formula, symmetry, functional, formation energy from the elements [eV atom⁻¹]
In2Ga2P3As, P-4m2, HSE06, -0.39
Rh3Ga, Pm-3m, HSE06, -0.40
Ca4Nb2Se9, P63/m, PBEsol, -1.25
Mg3SeS2, Cmcm, PBEsol, -1.39